Computed values

When the initial uptake of dimethylbis(methylcyclopentadienyl)hafnium with no inhibitor on bare tungsten(110) versus amorphous SiO₂, OH coverage 4.1 nm⁻² (precursor partial pressure 10 Pa) is calculated with transition-state theory on r2SCAN+rVV10 (no better than guessing on published processes) (remark: this method missed its lab check on sticking probabilities; first steps on ideal surfaces, not a film's selectivity; one patch of a glass that a learned potential made; the slab has a lower form; this approach missed its lab check on selectivity; uptake on W(110) may be too high), the log10 of the uptake rate ratio of W(110) to SiO₂ at 150 °C is 0.7, the log10 of the uptake rate ratio of W(110) to SiO₂ at 250 °C is 1.7 and the log10 of the uptake rate ratio of W(110) to SiO₂ at 350 °C is 2.4.